First-principles data

Ir₄₅Ta₅₅ in the amorphous state, ISPIN = 1 by r2SCAN meta-GGA (remark: not checked against measurements; a learned potential made the glass; rough, from one cell) => bulk modulus 260 GPa
Re (space group P63/mmc) by r2SCAN meta-GGA => clamped-ion B under isotropic strain 389 GPa
Ni₅₅W₄₅ in the amorphous state, ISPIN = 1 by r2SCAN meta-GGA (remark: not checked against measurements; a learned potential made the glass; rough, from one cell) => bulk modulus 280 GPa
W (space group Pm3̄n, #223) by r2SCAN meta-GGA => clamped-ion B under isotropic strain 316 GPa